DFT results

According to r²SCAN+U, Fe<sub>9</sub>O<sub>10</sub> (P-1) has an elastic modulus c<sub>44</sub> of 70.0 GPa, an elastic modulus c<sub>55</sub> of 66.3 GPa, an elastic modulus c<sub>66</sub> of 53.5 GPa, an elastic modulus c<sub>14</sub> of -4.5 GPa, an elastic modulus c<sub>15</sub> of 5.5 GPa and an elastic modulus c<sub>16</sub> of -3.6 GPa. According to r2SCAN, Al<sub>3</sub>FO<sub>4</sub> (Cc) has an elastic modulus c<sub>11</sub> of 328 GPa, an elastic modulus c<sub>12</sub> of 109 GPa, an elastic modulus c<sub>13</sub> of 127 GPa, an elastic modulus c<sub>22</sub> of 434 GPa, an elastic modulus c<sub>23</sub> of 107 GPa and an elastic modulus c<sub>33</sub> of 396 GPa. According to r2SCAN, In<sub>2</sub>Rh (P4/mmm) has an elastic modulus c<sub>11</sub> of 191 GPa, an elastic modulus c<sub>12</sub> of 39.0 GPa, an elastic modulus c<sub>13</sub> of 77.3 GPa, an elastic modulus c<sub>33</sub> of 225 GPa, an elastic modulus c<sub>44</sub> of 42.3 GPa and an elastic modulus c<sub>66</sub> of 30.7 GPa. According to r2SCAN, AlLa (Pbcm) has an elastic modulus c<sub>44</sub> of 35.4 GPa, an elastic modulus c<sub>55</sub> of 27.9 GPa and an elastic modulus c<sub>66</sub> of 38.8 GPa. According to r2SCAN, CrHfMo (Imma) has an elastic modulus c<sub>11</sub> of 242 GPa, an elastic modulus c<sub>12</sub> of 118 GPa, an elastic modulus c<sub>13</sub> of 95.8 GPa, an elastic modulus c<sub>22</sub> of 302 GPa, an elastic modulus c<sub>23</sub> of 128 GPa and an elastic modulus c<sub>33</sub> of 194 GPa. At the r2SCAN level, GeHfPd<sub>6</sub> (Cmmm) shows an elastic modulus c<sub>11</sub> of 226 GPa, an elastic modulus c<sub>12</sub> of 161 GPa, an elastic modulus c<sub>13</sub> of 175 GPa, an elastic modulus c<sub>22</sub> of 236 GPa, an elastic modulus c<sub>23</sub> of 115 GPa and an elastic modulus c<sub>33</sub> of 249 GPa. At the r2SCAN level, AlGeHo (Cmcm) shows an elastic modulus c<sub>44</sub> of 56.0 GPa, an elastic modulus c<sub>55</sub> of 48.5 GPa and an elastic modulus c<sub>66</sub> of 87.1 GPa. At the r²SCAN+rVV10 level, C14H10BrNS (No. 2) shows an elastic modulus c<sub>24</sub> of 0.0 GPa, an elastic modulus c<sub>25</sub> of 4.2 GPa, an elastic modulus c<sub>26</sub> of -0.3 GPa, an elastic modulus c<sub>34</sub> of -0.2 GPa, an elastic modulus c<sub>35</sub> of 1.6 GPa and an elastic modulus c<sub>36</sub> of 1.1 GPa. At the r2SCAN level, Ca2GeN (Cmcm) shows an elastic modulus c<sub>11</sub> of 109 GPa, an elastic modulus c<sub>12</sub> of 39.0 GPa, an elastic modulus c<sub>13</sub> of 42.6 GPa, an elastic modulus c<sub>22</sub> of 86.4 GPa, an elastic modulus c<sub>23</sub> of 30.4 GPa and an elastic modulus c<sub>33</sub> of 128 GPa. According to r2SCAN, ordered Hf<sub>0.2</sub>Zr<sub>0.8</sub> (Imma) has an elastic modulus c<sub>44</sub> of 22.7 GPa, an elastic modulus c<sub>55</sub> of 49.8 GPa and an elastic modulus c<sub>66</sub> of 56.2 GPa. At the r2SCAN level, Eu<sub>3</sub>Ni<sub>6</sub>Si<sub>2</sub> (Im-3m) shows an elastic modulus c<sub>11</sub> of 145 GPa, an elastic modulus c<sub>12</sub> of 73.3 GPa and an elastic modulus c<sub>44</sub> of 68.7 GPa. According to r2SCAN, CaN<sub>4</sub>WZn<sub>2</sub> (Pmn2<sub>1</sub>) has an elastic modulus c<sub>44</sub> of 38.4 GPa, an elastic modulus c<sub>55</sub> of 60.1 GPa and an elastic modulus c<sub>66</sub> of 61.9 GPa. According to r2SCAN, Ta4Co4Si7 (I4/mmm) has an elastic modulus c<sub>11</sub> of 447 GPa, an elastic modulus c<sub>12</sub> of 154 GPa, an elastic modulus c<sub>13</sub> of 124 GPa, an elastic modulus c<sub>33</sub> of 439 GPa, an elastic modulus c<sub>44</sub> of 128 GPa and an elastic modulus c<sub>66</sub> of 145 GPa. At the r2SCAN level, FeGeHf<sub>2</sub> (P2<sub>1</sub>/m) shows an elastic modulus c<sub>11</sub> of 251 GPa, an elastic modulus c<sub>12</sub> of 83.7 GPa, an elastic modulus c<sub>13</sub> of 80.2 GPa, an elastic modulus c<sub>22</sub> of 206 GPa, an elastic modulus c<sub>23</sub> of 142 GPa and an elastic modulus c<sub>33</sub> of 179 GPa. According to r2SCAN, AgS2 (Cc) has an elastic modulus c<sub>11</sub> of 56.0 GPa, an elastic modulus c<sub>12</sub> of 32.8 GPa, an elastic modulus c<sub>13</sub> of 19.7 GPa, an elastic modulus c<sub>22</sub> of 66.2 GPa, an elastic modulus c<sub>23</sub> of 26.5 GPa and an elastic modulus c<sub>33</sub> of 38.7 GPa. According to r²SCAN+rVV10, MnNi<sub>2</sub>S<sub>6</sub> (C2/m) has an elastic modulus c<sub>46</sub> of 7.3 GPa. At the r2SCAN level, Sr8Rh3RuO16 (I-4) shows an elastic modulus c<sub>11</sub> of 212 GPa, an elastic modulus c<sub>12</sub> of 105 GPa, an elastic modulus c<sub>13</sub> of 94.3 GPa, an elastic modulus c<sub>33</sub> of 223 GPa, an elastic modulus c<sub>44</sub> of 50.0 GPa and an elastic modulus c<sub>66</sub> of 91.3 GPa. At the r²SCAN+rVV10 level, MnTe<sub>10</sub>Ti<sub>5</sub> (P-1) shows an elastic modulus c<sub>24</sub> of 10.1 GPa, an elastic modulus c<sub>25</sub> of -4.1 GPa, an elastic modulus c<sub>26</sub> of -2.4 GPa, an elastic modulus c<sub>34</sub> of 7.3 GPa, an elastic modulus c<sub>35</sub> of 6.3 GPa and an elastic modulus c<sub>36</sub> of -1.4 GPa. According to r2SCAN, NbPd<sub>2</sub>Pt<sub>2</sub> (C2/m) has an elastic modulus c<sub>44</sub> of 115 GPa, an elastic modulus c<sub>55</sub> of 76.6 GPa, an elastic modulus c<sub>66</sub> of 116 GPa, an elastic modulus c<sub>15</sub> of 27.3 GPa, an elastic modulus c<sub>25</sub> of -1.1 GPa and an elastic modulus c<sub>35</sub> of -31.5 GPa. According to r²SCAN+U, Bi<sub>2</sub>CoMnO<sub>6</sub> (C2/c) has an elastic modulus c<sub>11</sub> of 206 GPa, an elastic modulus c<sub>12</sub> of 70.0 GPa, an elastic modulus c<sub>13</sub> of 109 GPa, an elastic modulus c<sub>22</sub> of 197 GPa, an elastic modulus c<sub>23</sub> of 87.0 GPa and an elastic modulus c<sub>33</sub> of 265 GPa. According to r²SCAN+U, FeO<sub>8</sub>V<sub>3</sub> (Cm) has an elastic modulus c<sub>11</sub> of 248 GPa, an elastic modulus c<sub>12</sub> of 100 GPa, an elastic modulus c<sub>13</sub> of 95.5 GPa, an elastic modulus c<sub>22</sub> of 309 GPa, an elastic modulus c<sub>23</sub> of 97.6 GPa and an elastic modulus c<sub>33</sub> of 258 GPa. According to r2SCAN, Ca3Ga3Al2 (Cmcm) has an elastic modulus c<sub>11</sub> of 100 GPa, an elastic modulus c<sub>12</sub> of 40.8 GPa, an elastic modulus c<sub>13</sub> of 21.3 GPa, an elastic modulus c<sub>22</sub> of 88.0 GPa, an elastic modulus c<sub>23</sub> of 29.9 GPa and an elastic modulus c<sub>33</sub> of 101 GPa. At the r2SCAN level, Ag<sub>4</sub>AlZn (Cmmm) shows an elastic modulus c<sub>11</sub> of 173 GPa, an elastic modulus c<sub>12</sub> of 107 GPa, an elastic modulus c<sub>13</sub> of 48.8 GPa, an elastic modulus c<sub>22</sub> of 108 GPa, an elastic modulus c<sub>23</sub> of 106 GPa and an elastic modulus c<sub>33</sub> of 173 GPa. According to r2SCAN, Ca8IrIn2 (C2/m) has an elastic modulus c<sub>44</sub> of 17.1 GPa, an elastic modulus c<sub>55</sub> of 13.1 GPa, an elastic modulus c<sub>66</sub> of 19.2 GPa, an elastic modulus c<sub>15</sub> of -4.0 GPa, an elastic modulus c<sub>25</sub> of 3.7 GPa and an elastic modulus c<sub>35</sub> of -2.7 GPa. At the r2SCAN level, GeNiSc<sub>2</sub> (P2<sub>1</sub>/m) shows an elastic modulus c<sub>46</sub> of 1.8 GPa. According to r2SCAN, La3WC3 (Cmcm) has an elastic modulus c<sub>44</sub> of 46.9 GPa, an elastic modulus c<sub>55</sub> of 37.8 GPa and an elastic modulus c<sub>66</sub> of 37.5 GPa. According to r²SCAN+rVV10, Y6SbTe3Se2 (C2/m) has an elastic modulus c<sub>46</sub> of 27.2 GPa. According to r²SCAN+rVV10, ordered MgTe<sub>0.5</sub>Se<sub>0.5</sub> (Cm) has an elastic modulus c<sub>44</sub> of 19.5 GPa, an elastic modulus c<sub>55</sub> of 15.9 GPa, an elastic modulus c<sub>66</sub> of 11.4 GPa, an elastic modulus c<sub>15</sub> of 2.1 GPa, an elastic modulus c<sub>25</sub> of 5.0 GPa and an elastic modulus c<sub>35</sub> of -8.1 GPa. According to r²SCAN+U, BiFe<sub>2</sub>O<sub>6</sub>Sn (P1) has an elastic modulus c<sub>24</sub> of 3.3 GPa, an elastic modulus c<sub>25</sub> of -11.4 GPa, an elastic modulus c<sub>26</sub> of -2.0 GPa, an elastic modulus c<sub>34</sub> of 4.0 GPa, an elastic modulus c<sub>35</sub> of -0.8 GPa and an elastic modulus c<sub>36</sub> of -1.3 GPa. According to r2SCAN, AuLa<sub>2</sub>Mg<sub>4</sub>Rh (Amm2) has an elastic modulus c<sub>11</sub> of 74.2 GPa, an elastic modulus c<sub>12</sub> of 49.1 GPa, an elastic modulus c<sub>13</sub> of 33.4 GPa, an elastic modulus c<sub>22</sub> of 72.0 GPa, an elastic modulus c<sub>23</sub> of 35.3 GPa and an elastic modulus c<sub>33</sub> of 101 GPa. At the r2SCAN level, B<sub>2</sub>Se<sub>4</sub>Sr (Cc) shows an elastic modulus c<sub>46</sub> of -1.6 GPa. According to r2SCAN, KH<sub>2</sub>C<sub>10</sub>O<sub>8</sub>S<sub>4</sub> (P-1) has an elastic modulus c<sub>24</sub> of 4.5 GPa, an elastic modulus c<sub>25</sub> of -1.3 GPa, an elastic modulus c<sub>26</sub> of 4.8 GPa, an elastic modulus c<sub>34</sub> of 2.9 GPa, an elastic modulus c<sub>35</sub> of -10.9 GPa and an elastic modulus c<sub>36</sub> of -0.3 GPa.